Simulation summary

BLYP predicts that Mo2SnC (R3m) has an electronic density of states near the Fermi level (within about 0.2 eV) of 0.702 states/eV per atom and a mean magnitude of the group velocity on the Fermi surface of 3.967 10⁵ m/s.

HSE predicts that Zr6PdSe2 (P-62m) has an electronic density of states near the Fermi level (within about 0.2 eV) of 0.388 states/eV per atom, a GH of 66.31 GPa, an E_Hill of 170.1 GPa, a c11 of 217.8 GPa, a c12 of 85.70 GPa and a c13 of 92.54 GPa.

PBEsol+SOC predicts that SmTeF (P4/nmm) has an electronic density of states near the Fermi level (within about 0.2 eV) of 2.768 states/eV per atom, a maximum atom-resolved spin moment of 5.264 μ_B and a maximum absolute m_orb over all atomic sites of 2.039 μ_B.

SCAN gives BaVNiP2 (I-4m2) (+2% biaxial strain in the (001) plane) an electronic density of states near the Fermi level (within about 0.2 eV) of 0.301 states/eV per atom, a spin polarization near the Fermi level of 60.61 % and a maximum atom-resolved spin moment of 1.302 μ_B.

GGA-PBEsol gives InAuSn (I4/mmm) an electronic density of states near the Fermi level (within about 0.2 eV) of 0.438 states/eV per atom.

optB88-vdW gives Mg2In3 (R-3m) (-1.5% biaxial strain in the (11-20) plane) an electronic density of states near the Fermi level (within about 0.2 eV) of 0.357 states/eV per atom.

PBEsol+SOC predicts that MnCo2Pb (Fm-3m) (under uniaxial strain of +1.5% in the [001] direction) has an electronic density of states near the Fermi level (within about 0.2 eV) of 0.370 states/eV per atom, a maximum atom-resolved spin moment of 3.229 μ_B and a maximum absolute m_orb over all atomic sites of 0.042 μ_B.

SOGGA predicts that Pd5Mn (Cmmm) has an electronic density of states near the Fermi level (within about 0.2 eV) of 1.151 states/eV per atom, a spin polarization near the Fermi level of 7.34 % and a maximum atom-resolved spin moment of 3.897 μ_B.

r²SCAN gives LaNiRuSn2 (P4/nmm) an electronic density of states near the Fermi level (within about 0.2 eV) of 0.532 states/eV per atom.

PBEsol+SOC gives LaMnTiSn2 (I-4m2) (remark: doubtful) an electronic density of states near the Fermi level (within about 0.2 eV) of 0.806 states/eV per atom, a maximum atom-resolved spin moment of 3.016 μ_B and a maximum absolute m_orb over all atomic sites of 0.034 μ_B.

GAM gives Co5Ge3 (Cmmm) (ε_biax = +2.4% in the (010) plane) an electronic density of states near the Fermi level (within about 0.2 eV) of 0.947 states/eV per atom, a spin polarization near the Fermi level of -42.47 % and a maximum atom-resolved spin moment of 1.246 μ_B.

rVV10 gives Hf2FeN (P63/mmc) (using the Hf2GaN cell parameters) an electronic density of states near the Fermi level (within about 0.2 eV) of 0.504 states/eV per atom, a spin polarization near the Fermi level of 4.25 % and a maximum atom-resolved spin moment of 1.561 μ_B.

r²SCAN predicts that Ti2Fe3Al (P4/mmm) has an electronic density of states near the Fermi level (within about 0.2 eV) of 0.835 states/eV per atom.

HSE predicts that In3NiAl3Ge2 (P-62m) has an electronic density of states near the Fermi level (within about 0.2 eV) of 0.282 states/eV per atom, a GH of 31.35 GPa, an E_Hill of 82.53 GPa, a c11 of 111.2 GPa, a c12 of 65.84 GPa and a c13 of 47.58 GPa.

SCAN+rVV10 gives Mo4SiC2P (P-6m2) an electronic density of states near the Fermi level (within about 0.2 eV) of 0.599 states/eV per atom.

M06-SX predicts that TaPd2Cu (P4/mmm) has an electronic density of states near the Fermi level (within about 0.2 eV) of 0.312 states/eV per atom and a mean magnitude of the group velocity on the Fermi surface of 9.022 10⁵ m/s.

GGA-PBEsol gives Fe6GaTl (P4/mmm) (ε_biax = +1.5% in the (001) plane) an electronic density of states near the Fermi level (within about 0.2 eV) of 0.471 states/eV per atom, a spin polarization near the Fermi level of -44.87 %, a maximum atom-resolved spin moment of 2.481 μ_B, a magnetocrystalline anisotropy energy (MAE, easy axis positive) of 0.038 meV atom⁻¹, a MAE per unit volume (positive for easy-axis anisotropy) of 0.476 MJ/m³ and an orbital magnetic moment μL of the most magnetic species of 0.066 μ_B.

r2SCAN+D3(BJ) predicts that MgAuSb (F-43m) has an electronic density of states near the Fermi level (within about 0.2 eV) of 0.135 states/eV per atom.

vdW-DF3-opt1 gives Zr2Au4Zn3 (C2/m) an electronic density of states near the Fermi level (within about 0.2 eV) of 0.454 states/eV per atom.

OFR2 predicts that TiCo4Pt (F-43m) (remark: doubtful) has an electronic density of states near the Fermi level (within about 0.2 eV) of 1.377 states/eV per atom, a spin polarization near the Fermi level of -72.16 % and a maximum atom-resolved spin moment of 1.534 μ_B.

vdW-DF3-opt1 predicts that YPdAl5 (P4/mmm) has an electronic density of states near the Fermi level (within about 0.2 eV) of 0.317 states/eV per atom.

AM05 predicts that Ru2Si (Fm-3m) has an electronic density of states near the Fermi level (within about 0.2 eV) of 1.129 states/eV per atom and a mean magnitude of the group velocity on the Fermi surface of 4.963 10⁵ m/s.

OFR2 gives FeMn2TiO6 (R3) an electronic density of states near the Fermi level (within about 0.2 eV) of 0.453 states/eV per atom, a spin polarization near the Fermi level of -90.98 % and a maximum atom-resolved spin moment of 4.116 μ_B.

GGA-PBEsol gives cubic double perovskite strontium chromium rhenium oxide (remark: doubtful) an electronic density of states near the Fermi level (within about 0.2 eV) of 0.229 states/eV per atom, a spin polarization near the Fermi level of -99.43 % and a maximum atom-resolved spin moment of 2.125 μ_B.